DFT results

HSE06 predicts that hexagonal HfB2 (uniaxial [1-100] strain of +1%) has an electronic DOS in a window of about ±0.2 eV centered on the Fermi energy of 0.083 states/eV per atom.

OFR2 gives Sb5Te2 (space group I4/mmm) an electronic DOS in a window of about ±0.2 eV centered on the Fermi energy of 0.443 states/eV per atom.